First-principles data

ordered Mg0.25Cd0.25Zn0.5Te (space group Cm), (0 1 0) surface, 9.0 Å slab by SevenNet-l3i5 (machine-learned potential) => E_surf 0.21 J/m^2
low cristobalite (SiO2), (0 0 1) surface, 8.7 Å slab by MACE-MPA-0 (machine-learned potential) => E_surf 1.90 J/m^2 [expt.: SiO2 (phase not stated): mean surface energy = 0.307 J/m² (silica)]
w-BN, (10-10) surface, 15.5 Å slab by PBE => E_surf 1.93 J/m^2
ZrO2 (space group P42/nmc), (100) surface, 7.2 Å film by PBEsol => E_surf 1.12 J/m^2 [expt.: ZrO2 (tetragonal, P42/nmc): mean surface energy = 0.9 J/m² (nanostructure, surface enthalpy, nanocrystalline samples, area from XRD crystallite size, oxide melt solution calorimetry)]